Hg2SSe (R-3m, no. 166) by GGA-PBE → bulk modulus 62 GPa